Calculated properties

crystal; symmetry; case; method; remark; result
ordered PbZr0.5Ti0.5O3; R3m, #160; P substitutional on Ti; r2SCAN meta-GGA; -; "Bader charge on P for defect charge state q = +1 3.64 e; Bader charge on P for defect charge state q = -1 2.67 e"
the reaction 2 Ni(tmeda)Cl2(g) + 10 Al(CH3)2Cl(g) → Ni2Al3(s) + 7 Al(CH3)Cl2(g) + 2 tmeda(g) + 13 CH3(g); -; tmeda: tetramethylethylenediamine; RPBE//rev-vdW-DF2; this method missed its lab check, putting depositions too far uphill; "electronic energy of reaction 16.03 eV; ΔrG at 200 °C, pi = 1 bar for every gas 8.22 eV; ΔrG at 300 °C, pi = 1 bar for every gas 6.88 eV; ΔrG at 400 °C, pi = 1 bar for every gas 5.53 eV"
SiO2(101) (α-cristobalite, 4.9 single silanols/nm²); -; "band of the O-H stretch of weakly hydrogen-bonded OH bonded to Si (the lower in wavenumber of 2 such; one mode per cell) at the reacting site before the step O-MoCl4* + H2O → O-MoCl3(OH)* + HCl (earlier: MoCl5 binds at O-H and loses Cl as HCl), 1.6 nm² supercell"; rev-vdW-DF2; -; mean length of the bonds involved in the stretch 0.981 Å
clean Si0.5Ge0.5(100) with the p(2×2) buckled-dimer reconstruction; -; recoil ejection of Si from the surface, kick along the outward normal to the Si atom, which has 2 Si-Ge and 1 Si-Si bonds to the surface and lies 0.90 Å below the highest atom, 1.22 nm² cell at 0 K; r2SCAN molecular dynamics; not checked against measurements; "recoil energy at the ejection threshold 6.54 eV; threshold recoil energy as a multiple of the removal energy without relaxation 1.08"
bare Cu(111) versus methylated amorphous SiO2 (a model of SiOCH), with 2.8 Si-CH3 and 1.4 OH per nm²; -; "initial uptake of bis(ethylcyclopentadienyl)ruthenium after the inhibitor tris(dimethylamino)(methyl)silane (100 Pa; a full layer wherever it stays), precursor at 10 Pa"; transition-state theory on r2SCAN+rVV10 (no better than guessing on published processes); "this method missed its lab check on sticking probabilities; first steps on ideal surfaces, not a film's selectivity; one patch of a glass that a learned potential made; the slab may have a lower form; this approach missed its lab check on selectivity; uptake on Cu(111) may be too high"; "log10[uptake rate on Cu(111) / uptake rate on SiOCH] at 250 °C 20.9; log10[uptake rate on Cu(111) / uptake rate on SiOCH] at 350 °C 16.9"
TiN; Fm-3m, #225; zinc impurity atoms dissolved, Δμi ≤ 0 and vacancy E_f ≥ 0 as the only bounds on the rich limits, no limits from other compounds; r2SCAN meta-GGA; not checked against measurements; "Ti-rich equilibrium activation enthalpy of interstitial diffusion, with its most stable site as the zero of energy 7.53 eV; N-rich equilibrium activation enthalpy of interstitial diffusion, with its most stable site as the zero of energy 9.74 eV"
gas-phase reaction Te(OiPr)2 → Te(OiPr) + OiPr; -; -; a collision-limit estimate on r2SCAN-D4//PBE0-D3(BJ); not checked against measurements; "upper bound on log10(k∞/s⁻¹) at 200 °C -4.6; upper bound on log10(k∞/s⁻¹) at 300 °C -0.3; upper bound on log10(k∞/s⁻¹) at 400 °C 2.8"
ordered In0.75Al0.25As; P-43m, #215; B substitutional on Al, alloy with ordered site occupancies; HSE06 hybrid DFT; -; "shortest B–As bond length, q = 0 2.16 Å; B dopant offset from the lattice site at q = 0 0.01 Å"
3C-SiC; F-43m, #216; Ta substitutional on Si, charge +1, defect conc. 1E20 cm-3, w/o free-carrier scattering; HSE06 (partly with r2SCAN force constants) + T-matrix and Boltzmann transport; "the same calculation in r2SCAN missed its lab check on dopants that give free carriers; from a small supercell, whose images affect the defect strongly"; "mean phonon-defect scattering rate τ⁻¹ at 2 THz from the mass perturbation VM alone 3.1 ns⁻¹; mean phonon-defect scattering rate τ⁻¹ at 3 THz from the mass perturbation VM alone 36 ns⁻¹; mean phonon-defect scattering rate τ⁻¹ at 4 THz from the mass perturbation VM alone 560 ns⁻¹; mean phonon-defect scattering rate τ⁻¹ at 6 THz from the mass perturbation VM alone 150 ns⁻¹; mean phonon-defect scattering rate τ⁻¹ at 8 THz from the mass perturbation VM alone 67 ns⁻¹; mean phonon-defect scattering rate τ⁻¹ at 12 THz from the mass perturbation VM alone 63 ns⁻¹"
N dangling bond (backed by three Ga) with added H near the interface of SiO2 on the polar faces of GaN; -; in the GaN, 1.1 Å away from interface 2 with SiO2, nitrogen face (000-1); HSE06 hybrid DFT; "one site in one model; a lower structure may be missing; not checked against measurements"; defect passivation energy with a reservoir of H2 molecules and a mid-gap Fermi level in GaN (negative for an exothermic reaction) -2.71 eV
bare Ru(0001); -; S atom (bonded to 2 H, and to 2 Ru of the surface) of intact adsorbed H2S, coverage 0.99 per nm²; RPBE ΔSCF on r2SCAN+rVV10 geometries; "not checked against measurements; at best metastable, as a reacted form is lower"; ΔBE(S 2p3/2) vs. S bonded to 2 H in gas-phase H2S, after adding the work function Φ of the adsorbate-free surface -1.17 eV
the reaction SiIN(CH3)2* → N(CH3)2* + SiI* on Si-terminated TiSi(210) (axes b < c < a); -; -; optB88-vdW//rev-vdW-DF2; the same calculation in rev-vdW-DF2 missed its lab check; activation energy (Ea) relative to the adsorbed reactant state 0.85 eV
H2O/2OH defect from one additional water molecule in reduced-density a-InGaZnO4 (4.75 g/cm³); -; at a site beside a void where it rests at charge 0 as two hydroxyls, with O bonded to In at 2.08 Å, In at 2.10 Å, and O bonded to In at 2.03 Å; r2SCAN meta-GGA; "a learned potential made the glass; not checked against measurements, and a related check on crystals missed; one site in one model"; energy of the dissociated state (two OH groups) relative to the molecular state -0.39 eV
tetragonal (P42/nmc) Hf0.5Zr0.5O2 with Ga on 6.25% of the cation sites and compensating vacancies on 1.56% of the O sites; -; clamped to the polar phase's (001) plane at -1% biaxial strain, in its own lowest orientation, one quasi-random Hf15Zr15Ga2O63 cell; HSE06 on r2SCAN+rVV10 geometries; not checked against measurements; theoretical band gap (counting any defect levels) 5.79 eV
H2PO4⁻-induced splitting of Ge(OH)3-OGe(OH)3 (GeO2 model cluster) at its Ge–O bond under aqueous conditions; -; 3 added explicit waters, c(etchant) = 1 mol/L, associative path instead of the lowest path located; r2SCAN-D4/SMD//B3LYP-D4; this method missed its lab check; largest free energy barrier at 25 °C measured from the reactants or any preceding minimum 36.6 kJ/mol
layered hexagonal ZnO alloyed with Mg (8.33% of the cation sublattice), flat layers imposed; -; fully relaxed, single Zn44Mg4O48 SQS; DFT (PBEsol); not checked against measurements; "unit-cell edge length a 3.418 Å; c lattice parameter 4.458 Å"
the reaction SiBr3CH3* → SiBr2CH3* + Br* on Si-terminated tetragonal WSi2(112); -; -; RPBE//rev-vdW-DF2; -; transition-state level on the energy profile, with the gas-phase reactant as zero 0.99 eV
gaseous GeCl3(OPh); -; name: trichloro(phenoxy)germane; ωB97M-V//ωB97X-D3(BJ); -; "positive-ion energy change on relaxing from the neutral's geometry -0.65 eV; energy change of the anion on relaxation from the neutral geometry -1.46 eV"
Ru in place of one Si atom 2.7 Å below the Si-terminated hexagonal MoSi2(10-11) surface; -; -; rev-vdW-DF2; -; "Ru height above the topmost atoms of the clean surface -2.54 Å; off-center displacement of Ru 0.23 Å; minimum Ru–Si interatomic distance 2.50 Å; minimum Ru–Mo interatomic distance 2.55 Å; net Bader charge of Ru -0.60 e; maximal displacement magnitude among host atoms 0.22 Å"
vapor-phase ligand metathesis of IrCl3 with Si2H6 giving IrHCl2 and SiH3SiH2Cl; -; -; transition-state theory with Eckart tunneling on CCSD(T)//ωB97X-D3(BJ); "not checked against measurements; in ωB97M-V at 300 °C it's limited by collisions, so only an upper bound; overstated, as the saddle lies below the reactants; strong spin-orbit coupling is left out; its basis overbinds saddles with such heavy atoms, so the barrier is probably too low"; "log10 of the high-pressure-limit rate constant (cm³ molecule⁻¹ s⁻¹) at 100 °C -9.5; log10 of the high-pressure-limit rate constant (cm³ molecule⁻¹ s⁻¹) at 200 °C -9.5; log10 of the high-pressure-limit rate constant (cm³ molecule⁻¹ s⁻¹) at 300 °C -9.4; log10 of the high-pressure-limit rate constant (cm³ molecule⁻¹ s⁻¹) at 400 °C -9.4"
the reaction Ir(EtCp)(cod)(g) + AlH3(N(CH3)3)(g) → IrAl(s) + cyclo[C(CHCH3)CHCHCHCH](g) + 5 C2H4(g) + HCN(g) + 2 H2(g); -; cod: 1,5-cyclooctadiene; ωB97M-V with measured sublimation enthalpies and rev-vdW-DF2's formation energy of the solid; this method missed its lab check; reaction enthalpy at 298 K 3.21 eV
substitutional F at the Co site 0.1 Å below the Co/Si-terminated CoSi(100) surface; -; fluorine relaxes away from the ideal site; rev-vdW-DF2; "this method missed its lab check on pure metals; metastable, as the impurity lies lower away from the site"; energy change on moving the impurity to this site from an equivalent site 4.3 Å below the surface -3.85 eV
wurtzite AlN doped with 8.33% Gd on the cation sites; -; (0001) film, -1% biaxial strain, one Al44Gd4N48 SQS, lowest-barrier unconstrained switching path found, 48 f.u.; DFT-LDA; not checked against measurements; switching barrier Eb 75.7 meV per formula unit
tetragonal HfO2:Lu,Nb (P42/nmc, 6.25% Lu and 6.25% Nb relative to all cations); -; fully relaxed, single Hf28Lu2Nb2O64 SQS; r2SCAN+rVV10; "not checked against measurements; the tetragonal cell is distorted, and is tetragonal only on average; the cell is held, and may deform if free"; average ion-clamped dielectric constant ε∞ 4.80
α-GeSe; Pnma; interstitial N; DD-RSH-CAM; -; "shortest N–Ge bond length, q = +1 1.86 Å; shortest N–Se bond length, q = -1 1.87 Å; shortest N–Ge bond length, q = -3 1.85 Å"
gas-phase reaction HfCl4 + cyclo[OSiH2OSiH2] → Hf(OSiH2OSiH2Cl)Cl3; -; "second reactant: a molecular model of a siloxane ring of two Si; surface modeled: silica"; transition-state theory with Eckart tunneling on ωB97M-V//ωB97X-D3(BJ); "not checked against measurements; overstated, as the saddle lies below the reactants"; "decadic logarithm of the fraction of reactive collisions in the infinite-pressure limit at 100 °C 0.0; decadic logarithm of the fraction of reactive collisions in the infinite-pressure limit at 200 °C -0.1; decadic logarithm of the fraction of reactive collisions in the infinite-pressure limit at 300 °C -0.5; decadic logarithm of the fraction of reactive collisions in the infinite-pressure limit at 400 °C -1.0"
cleavage of the Si–O bond by aqueous F⁻ in the Si(OH)3-OSiH3 cluster model of SiO2; -; microsolvated by 6 extra waters, 1 mol/L etchant, associative route; ωB97M-V/C-PCM//B3LYP-D4; "this method missed its lab check; the change with temperature is unreliable"; log10 of the Eyring rate constant per bond (s⁻¹) at 80 °C and 1 M etchant 3.0
single-atom Zn adsorbate on the Cu(111) facet; -; -; detailed balance with unit sticking on r2SCAN+rVV10//rev-vdW-DF2; the same calculation in rev-vdW-DF2 missed its lab check on binding energies; "log₁₀ of the desorption rate coefficient in s⁻¹ at 200 °C -2.2; log₁₀ of the desorption rate coefficient in s⁻¹ at 300 °C 0.6; log₁₀ of the desorption rate coefficient in s⁻¹ at 400 °C 2.5"
H/Si(001)-(2×1), H-covered everywhere but the reaction site; -; "reaction Cl* + H* → HCl(g) (recombinative desorption; both atoms leave one Si atom) with both atoms from the first of two neighbouring top atoms that aren't dimerised (SiH-Cl and GeH-H), surface cell area 2.36 nm²"; r2SCAN+rVV10; -; "ZPE correction to Ea -0.12 eV; zero-point vibrational contribution to the energy of reaction to the separated products -0.08 eV"
amorphous hydrogenated silicon carbide (a-SiC:H) containing 42 at.% hydrogen (Si40C44H60 model); -; reaction Si-CH3 + H2O → Si-OH + CH4 of one molecule with one Si-CH3 bond, typical-bond average, N = 3; PBE0-D3(BJ) on r2SCAN+rVV10 geometries; "barely checked against measurements; the glass is a bond-switching model; probably about 0.2 eV too low, to judge by coupled cluster on molecules"; "barrier height ΔE‡ relative to the infinitely separated molecule and glass 2.27 eV; transition-state energy above the molecule's lowest state beside the bond 2.46 eV"
the reaction CHC* → C2* + H* on Al/Ni-terminated NiAl(110); -; -; RPBE//rev-vdW-DF2; not checked against measurements; ΔE of reaction with adsorbates at infinite separation 0.36 eV
a-In–Ga–Zn–O with cation ratio In:Ga:Zn = 4:1:1; -; "O atom (bonded to 3 In and 1 Zn; 3.65 Å from the defect) at an O vacancy (charge 0; the missing O was bonded to 1 In, 1 Ga and 2 Zn; nearest metals Ga at 1.6 Å, In at 1.7 Å, Zn at 2.4 Å, Zn at 2.5 Å and Zn at 3.5 Å)"; HSE06 on r2SCAN geometries; "such values missed their lab check; a learned potential made the glass"; ¹⁷O quadrupolar coupling constant C_Q 2.73 MHz